First-principles data

Q: What does the Bethe-Salpeter equation (on r2SCAN's bands) give for benitoite (BaTiSi₃O₉) (gap: HSE06)?
A: The BSE binding energy of the lowest singlet exciton is 1.683 eV, the E(first bright exciton) − E(S1) is 0.000 meV, the energy of the first non-dark singlet exciton relative to the lowest singlet is 0.000 meV, the total oscillator strength per unit volume of the lowest-energy bright exciton is 0.50 per nm³, the oscillator strength f of the lowest-energy bright exciton, maximized over light polarization is 1.5 per nm³ and the exciton singlet–triplet splitting is 231.6 meV.